First-principles data

crystal; space group; case; functional; dNN(Ga–O) at q = +1 [Å]; off-centre displacement of the Ga atom at charge +1 [Å]
Aurivillius-phase SrBi2Ta2O9; Cmc21, No. 36; Ga replacing Sr (GaSr); r2SCAN meta-GGA; 1.89; 0.88